With r2SCAN+rVV10, we obtain for the (10-1) surface of PbTe3 in P21/m a surface energy of 0.26 J/m².